At the ωB97X-D3(BJ) level, gaseous GeMe3(acac) (name: (acetylacetonato)trimethylgermane) shows a smallest C–Ge–O bond angle of 74 degrees, a largest C–Ge–O bond angle of 171 degrees and an oxygen–germanium–oxygen angle of 74 degrees.